Computed values

clean TiN(100), reaction LaCp3 → C15H14La* + H* (by C-H scission, on the surface's metal atoms; LaCp3 = tris(cyclopentadienyl)lanthanum) at a full inhibitor layer of butanethiol (bound by BuSH → C4H9S* + ½ H2; 5.6 per nm²), less one molecule per cell,, 1.78 nm² slab cell, gas phase at 10 Pa | transition-state theory on rev-vdW-DF2//r²SCAN+rVV10 (remark: not checked against measurements; from a constrained structure, not a true saddle; the inhibitors move aside, over an unknown barrier; the reference layer relaxed to a lower form; with estimated vibrations) | log10(k/s⁻¹) from the adsorbed state at 250 °C -21.8
bare Cu(111), bis(ethylcyclopentadienyl)ruthenium adsorbed on a full inhibitor layer of 1,2,4-triazole (bound by triazole → C2H2N3* + ½ H2; 5.4 per nm²), 1.48 nm² cell | optB88-vdW//r²SCAN+rVV10 (remark: not checked against measurements) | energy of molecular adsorption, with negative values meaning bound -1.09 eV
ruthenium (0001) surface with an ordered (2×2) oxygen adlayer in hcp hollows at 1/4 monolayer coverage, reaction Hf(NMe2)4 → C8H23HfN4* + H* (by C-H scission, on the surface's metal atoms; Hf(NMe2)4 = tetrakis(dimethylamido)hafnium) at a full inhibitor layer of aniline (bound by aniline → C6H6N* + ½ H2; 4.0 per nm²), less one molecule per cell,, in-plane cell area 1.76 nm² | optB88-vdW//r²SCAN+rVV10 (remark: not checked against measurements) | transition-state energy relative to the separated reactants -0.27 eV | activation barrier from the adsorbed state 1.05 eV | change in transition-state energy on inhibition, inhibited minus uninhibited, most favourable site on each surface 1.79 eV | final-state energy with products adsorbed, relative to reactants at infinite separation -0.39 eV
pristine amorphous HfO2, reaction O-[C3H9Si]* + Hf(NMe2)4 → O-Hf(NMe2)3* + [C3H9Si]NMe2 (Hf(NMe2)4 = tetrakis(dimethylamido)hafnium) at a full inhibitor layer of (dimethylamino)trimethylsilane (bound by SiMe3(NMe2) → SiC3H9* + C2H6N*; 0.8 per nm²), in-plane cell area 1.19 nm² | ωB97M-V//r²SCAN+rVV10 (remark: not checked against measurements; one patch of a glass that a learned potential made) | transition-state energy relative to the separated reactants -1.01 eV | activation barrier from the adsorbed state 1.37 eV | final-state energy with products adsorbed, relative to reactants at infinite separation -2.42 eV | ΔE_rxn (separated reactants → separated products) -1.33 eV
bare W(110), reaction MoOCl4 → MoOCl3* + Cl* at a full inhibitor layer of butanethiol (bound by BuSH → C4H9S* + ½ H2; 6.1 per nm²), 1.48 nm² cell | r²SCAN+rVV10 (remark: the inhibitors move aside, over an unknown barrier) | net Bader charge of the reacting Mo atom at the TS 1.37 e | net Bader charge of the reacting Cl atom at the TS -0.64 e
amorphous SiO2 with 4.1 OH/nm², HfCl4 adsorbed on a full inhibitor layer of (dimethylamino)dimethyl(3,3,3-trifluoropropyl)silane (bound by SiMe2(C2H4CF3)(NMe2) + H* → SiC5H10F3* + C2H7N; 2.1 per nm²), in-plane cell area 1.45 nm² | r²SCAN+rVV10 (remark: not checked against measurements; one patch of a glass that a learned potential made; the slab has a lower form) | energy of molecular adsorption, with negative values meaning bound -0.69 eV